Computed values

HSE run on La₃Al₄GaSnO₁₄ [C2] finished: average nearest-neighbor distance around Ga (CN = 4) = 1.854 Å, average nearest-neighbor distance around Al (CN = 4) = 1.765 Å
GGA-PBEsol run on BaCaAu2 [P4/mmm], Sr substituting for Ca, 1 in 8 finished: substitution energy E_sub = 0.17 eV
SevenNet-0 (machine-learned potential) run on LuScO₃ (lutetium scandate) [Pnma] finished: E_form = -3.61 eV atom⁻¹
GGA-PBEsol run on Fe₂Ir intermetallic [C2/m], (110)-oriented surface, slab thickness = 10.5 Å finished: E_surf = 3.19 J/m^2
GGA-PBEsol run on Co₂FeAl intermetallic [Fm-3m], In incorporated on the Co sublattice, sublattice concentration 1/16 (remark: doubtful) finished: electronic density of states near the Fermi level (within about 0.4 eV) = 0.605 states/eV per atom
GGA-PBEsol run on Sc2InAlN4 [P4/mmm], (110) surface, 4.4 Å film finished: E_surf = 1.08 J/m^2
r²SCAN+D3(BJ)-ATM run on YZnPS [R-3m], sheet, 1 layer (remark: doubtful) finished: electron effective mass = 0.29 m_e
HSE run on LaPdGeP [P4/nmm], neutral P-site vacancy, periodic cell with 32 atoms finished: electronic density of states near the Fermi level (within about 0.4 eV) = 0.393 states/eV per atom
r²SCAN run on KSnF₃ (potassium trifluorostannate(II)) [P2₁/m], Sr incorporated on the K sublattice, sublattice concentration 1/6 finished: mean dopant-site bond length (CN = 6) = 2.455 Å, change in average atomic volume = -5.433 %
HSE run on Be₄SiC₃N₈ [C2] finished: calculated VBM–CBM gap = 5.06 eV
GGA-PBEsol run on SrMg6La5 [C2/m], neutral La vacancy (site 2 of 3), 24-atom cell finished: electronic density of states near the Fermi level (within about 0.4 eV) = 1.132 states/eV per atom
HSE run on Y2IrSi [Amm2], (010) surface, 8.3 Å film finished: workfunction = 3.50 eV
HSE run on Sr₄Mg₅La intermetallic [P4/mmm], (110)-oriented surface, slab thickness = 11.5 Å finished: electronic density of states near the Fermi level (within about 0.2 eV) = 0.883 states/eV per atom
OFR2 run on NbIr₄Al₅ intermetallic [P4/mmm], Cd incorporated on the Al sublattice (site 3 of 3), sublattice concentration 1/20 (remark: doubtful: it includes the strain energy of another functional's geometry) finished: substitution energy E_sub = 2.65 eV
r²SCAN run on SrPd2As2P2 [Immm] finished: Debye temperature from elastic constants = 251.7 K
r²SCAN run on Cd2MnSbO6 [C2/m], In substituting for Cd, 1 in 8 (remark: not the ground state) finished: a = 9.573 Å, b-axis lattice constant = 5.472 Å, lattice parameter c = 5.313 Å, mean dopant-site bond length (CN = 5) = 2.186 Å, change in average atomic volume = 0.837 %